Computed values

- Cu₂CdGeSe₃S (Cm), interstitial H atom (Hᵢ): r²SCAN with HSE06 band edges (remark: further charges may be stable) E(1+/1−) - E_VBM 0.92 eV, E_CBM - E(1+/1−) 0.09 eV
- Ba₂PtZrO₆ (Fm3̄m), substitutional F impurity at the O site (F(O)), Δμ at the growth limit of lowest defect ΔHf: r²SCAN with HSE06 band edges E_f(q = +1, EF = E_VBM) -0.20 eV, E_f(q = 0, EF = E_VBM) 1.92 eV, E_f(q = -1, EF = E_VBM) 4.99 eV